Computed values

| crystal | theory | result |
|---|---|---|
| Co₂MnSi(110) [Fm-3m]/GdGaO₃(001) [Pnma] | r2SCAN+rVV10 | minimum distance across the interface d_min 1.88 Å; dipole-induced potential shift at the interface 0.858 eV |
| TaN(10-10) [P-6m2]/MgO(100) [Fm-3m], coincidence cell 2 | r2SCAN+rVV10 | minimum distance across the interface d_min 2.75 Å; dipole-induced potential shift at the interface 0.328 eV |
| IrO₂(110) [P4₂/mnm]/NaBr(100) [Fm-3m] | r2SCAN+rVV10 | minimum distance across the interface d_min 2.28 Å; dipole-induced potential shift at the interface 1.64 eV |
| Cu(111) [Fm-3m]/AuSn(0001) [P6₃/mmc] | r2SCAN+rVV10 | minimum distance across the interface d_min 2.54 Å; junction contact potential 0.224 eV |